Simulation summary

When TaHfMo2P4 [Amm2] is calculated with PET-OMat-S (machine-learned potential), the lowest optical phonon frequency at Γ (imaginary shown as negative) is 106.8 cm⁻¹.
We ran r2SCAN on In$_2$Ga$_4$AsP$_3$Sb$_2$ [C2] (in the unit cell of In$_2$Al$_4$AsP$_3$Sb$_2$) and found that its lowest optical phonon frequency at Γ (imaginary shown as negative) is 49.53 cm⁻¹.
When SiSn [P$\bar{6}$m2] is calculated with r2SCAN, the lowest optical phonon frequency at Γ (imaginary shown as negative) is 50.84 cm⁻¹, the κ$_l$,avg (300 K) is 60.08 W m⁻¹ K⁻¹, the κ$_L$ (⊥ c, 300 K) is 65.97 W m⁻¹ K⁻¹, the phonon thermal conductivity along the c-axis at 300 K is 48.29 W m⁻¹ K⁻¹ and the isotropic average of the lattice thermal conductivity tensor at 300 K in the absence of isotopic disorder is 70.43 W m⁻¹ K⁻¹.
We ran HSE06 on MgPt$_5$P [P4/mmm] and found that its lowest optical phonon frequency at Γ (imaginary shown as negative) is 69.62 cm⁻¹.
We ran PET-OMat-S (machine-learned potential) on B$_2$NP [P$\bar{4}$m2] (-1.5% (110) biaxial strain) and found that its lowest optical phonon frequency at Γ (imaginary shown as negative) is 263.7 cm⁻¹.
When NbOsBi [F$\bar{4}$3m] is calculated with PET-OMat-S (machine-learned potential), the lowest optical phonon frequency at Γ (imaginary shown as negative) is 152.1 cm⁻¹, the κ$_l$,avg (300 K) is 12.23 W m⁻¹ K⁻¹ and the isotropic average of the lattice thermal conductivity tensor at 300 K in the absence of isotopic disorder is 12.27 W m⁻¹ K⁻¹.
We ran MACE-MPA-0+D3(BJ) (machine-learned potential) on RbLiCdO$_2$ [C2/m] and found that its lowest optical phonon frequency at Γ (imaginary shown as negative) is 47.11 cm⁻¹.
When Zn$_4$SeTe$_3$ [Cmmm] is calculated with PBEsol, the lowest optical phonon frequency at Γ (imaginary shown as negative) is -32.28 cm⁻¹.